First-principles data

r2SCAN+rVV10 predicts that (diisopropylamino)silane adsorbed on a full inhibitor layer of aniline (bound by aniline → C6H6N* + ½ H2; 2.6 per nm²) on bare Mo(110) (1.54 nm² cell) has a shortest distance from the molecule's Si to an inhibitor's H of 2.96 Å, a height of the precursor's Si above the undisturbed layer's top heavy atom of 3.2 Å and a net Bader charge of the adsorbed molecule of 0.00 e.
r2SCAN+rVV10 gives SiH2I2 adsorbed on a full inhibitor layer of (dimethylamino)trimethylsilane (bound by SiMe3(NMe2) → SiC5H14N* + ½ H2; 2.0 per nm²) on clean tungsten (110) surface (surface cell area 1.48 nm²) a shortest distance from the molecule's Si to an inhibitor's H of 2.82 Å, a height of the precursor's Si above the undisturbed layer's top heavy atom of 1.2 Å and a net Bader charge of the adsorbed molecule of 0.02 e.